## Bi2Sb2STe5 [P2/m]
PET-OMat-S+D3(BJ) (machine-learned potential) results
modulus of rigidity (Hill average): 18.05 GPa
Hill-averaged Young's modulus: 46.92 GPa
ν$_{VRH}$: 0.300